Computed values

transition-state theory on r2SCAN+rVV10 with PBEsol's prefactor gives a single Rh adatom at an A step (with a square microfacet), with Ru in every second site of its edge, of Rh(111) (remark: this method missed its lab check on barriers; the slab's magnetism may be an artefact; the added element's arrangement is assumed) a hop-over (roll-over) step-descent rate per path at 25 °C of 1900 s⁻¹, a hop-over (roll-over) step-descent rate per path at 100 °C of 120000 s⁻¹, a hop-over (roll-over) step-descent rate per path at 250 °C of 1.5e+07 s⁻¹ and a hop-over (roll-over) step-descent rate per path at 400 °C of 2.2e+08 s⁻¹. transition-state theory on RPBE with r2SCAN+rVV10's prefactor gives one adsorbed Ir atom at an A-type step (square microfacet) of Ir(111) with an alternating Ir–Sn step edge (remark: the same calculation in r2SCAN+rVV10 missed its lab check on barriers; the adatom is metastable, as it's lower once it enters or rearranges the surface; the added element's arrangement is assumed) a hop-over (roll-over) step-descent rate per path at 25 °C of 0.0068 s⁻¹, a hop-over (roll-over) step-descent rate per path at 100 °C of 6.0 s⁻¹, a hop-over (roll-over) step-descent rate per path at 250 °C of 14000 s⁻¹ and a hop-over (roll-over) step-descent rate per path at 400 °C of 990000 s⁻¹. transition-state theory on PBEsol with r2SCAN+rVV10's prefactor predicts that a single Cu adatom at an A step (with a square microfacet), with Al in every second site of its edge, of Cu(111) (remark: the same calculation in r2SCAN+rVV10 missed its lab check on barriers; the added element's arrangement is assumed) has a hop-over (roll-over) step-descent rate per path at 25 °C of 79000 s⁻¹, a hop-over (roll-over) step-descent rate per path at 100 °C of 2.5e+06 s⁻¹, a hop-over (roll-over) step-descent rate per path at 250 °C of 1.3e+08 s⁻¹ and a hop-over (roll-over) step-descent rate per path at 400 °C of 1.1e+09 s⁻¹.